DFT results

compound	symmetry	functional	plasma frequency [eV]	rms Fermi velocity [×10⁵ m/s]	resistivity times mean free path [×10⁻¹⁶ Ω m²]	lowest plasma frequency [eV]	highest plasma frequency [eV]	resistivity times mean free path along best axis [×10⁻¹⁶ Ω m²]
rhombohedral Ba2Pt6AlP	R-3m	r2SCAN	2.11	3.41	44.8	1.01	2.48	32.2
monoclinic La8CoRhPd2	P2/m	r2SCAN	2.31	2.84	28.0	2.08	2.70	20.9
tetragonal DyNiSb2	P4/nmm	r2SCAN	4.12	5.16	16.8	2.60	4.70	13.2
La3Al2Sn2	Immm	r2SCAN	2.04	3.40	44.4	0.78	3.08	21.3